Simulation summary

1. MgO₃V (#63): r²SCAN+U with the gap of HSE06, with independent particles imaginary part of the film's refractive index at 193 nm 0.15, n_film(193 nm) 2.40